First-principles data

When BaAl2Si2O8 (phase not stated) is measured, the formation enthalpy is -4222.1 kJ/mol (298 K). At the r2SCAN level, BaAl2Si2O8 [P-3] shows a formation energy of -3.27 eV/atom.
According to r2SCAN+rVV10, orthorhombic HfAs2Te3 [Cmc21] has a volume of 27.7 Å³/atom.